DFT results

Crystal & Method & Remark & Γ$_{ex}$ per path for adatom exchange with a surface atom at 25 °C [s⁻¹] \\
\hline
single W adatom on the Cu(100) surface whose outermost layer is one-quarter Al & transition-state theory on r2SCAN+rVV10 & not checked against measurements; the adatom is metastable, as it's lower once it enters or rearranges the surface; probably depends on the cell's size; functionals disagree on its spin; the added element's arrangement is assumed; the prefactor is assumed, and may be tenfold off & 8.5e+06 \\